| compound | symmetry | system | method | remark | result |
|---|---|---|---|---|---|
| TiNb7 | No. 139 | - | HSE06 hybrid DFT | doubtful: it includes the strain energy of another functional's geometry | energy of formation 0.03 eV/atom |
| Cd2HgS2Se | Cmc21 | (100) surface, 12.6 Å film | r2SCAN+SOC | doubtful: it includes the strain energy of another functional's geometry | surface energy 0.40 J/m2 |
| Mg3ScZn8 | P3m1 | neutral Mg-on-Zn antisite (site 2 of 4), 36-atom cell, from the pure elements | PET-OMat-S (machine-learned potential) | - | defect formation energy 0.52 eV |
| La8AgGa2 | No. 2 | neutral La vacancy (V_La) (8-fold site), 33-atom cell, chemical potentials of the pure elements | HSE06 hybrid DFT | doubtful: it includes the strain energy of another functional's geometry | defect formation energy 0.31 eV |
| MgSc2SnN4 | No. 25 | neutral Sc vacancy (V_Sc) (site 2 of 2), 32-atom host supercell | r2SCAN+D3(BJ)-ATM | doubtful: the moment doesn't fit the electron count, so bands are partly filled on this k-mesh | net spin moment of the cell 2.894 μB; largest spin moment on one atom 0.654 μB |
| ScInN2 | No. 1 | neutral interstitial Cu atom (Cu_i), 24-atom cell, chemical potentials of the pure elements | HSE06 hybrid DFT | doubtful: it includes the strain energy of another functional's geometry | defect formation energy 3.34 eV |
| Au4Ag | I4/mmm | neutral Au vacancy (next to 12 Au), 25-atom cell, Ag-rich | MACE-MPA-0 (machine-learned potential) | - | defect formation energy 0.44 eV |
| Ge4Se3Te | P21/m | sheet, 1 layer | GW (G0W0@PBEsol) | - | calculated smallest direct gap 1.942 eV |
| (010) Nb8Ir surface | No. 69 | 9.7 Å thin film | vdW-DF3-opt1 | - | work function 4.16 eV |
| ScInTe2 | No. 160 | neutral In vacancy (V_In), 28-atom host supercell | DFT-LDA | - | density of states within about 0.4 eV of the Fermi level 0.175 states/eV per atom |
| TiAl3-type TaPd3 | - | substitutional Sc on the Ta site (Sc_Ta), 20% Sc-doped | rev-vdW-DF2 | - | density of states within about 0.4 eV of the Fermi level 0.423 states/eV per atom |
| (100) BaAg2In2 surface | No. 129 | 7.2 Å thin film | DFT (PBEsol) | - | density of states within about 0.2 eV of the Fermi level 0.735 states/eV per atom |
| TiAl3-type VPt3 | - | substitutional Zr on the Pt site (Zr_Pt) (site 2 of 2), 1/27 substitution | HSE06 hybrid DFT | - | density of states within about 0.4 eV of the Fermi level 0.520 states/eV per atom; spin polarisation near the Fermi level 29.57 %; net spin moment of the cell 13.79 μB; largest spin moment on one atom 1.901 μB |
| SrAu2AgAl2 | - | (11-20)-oriented film, thickness ≈ 9 Å, Cd substituted for the outermost Ag | HSE06 hybrid DFT | doubtful | work function 3.86 eV |
| TaSn2SSe5 | Cm | neutral Se vacancy (site 3 of 5), 27-atom cell | r2SCAN+D3(BJ) | - | mean outward shift of the defect site's first shell of neighbours 0.110 Å; largest shift of a host atom 0.305 Å |
| In2PBi | No. 122 | neutral In vacancy (V_In), 32-atom cell, chemical potentials of the pure elements | HSE06 hybrid DFT | doubtful: it includes the strain energy of another functional's geometry | defect formation energy 2.96 eV |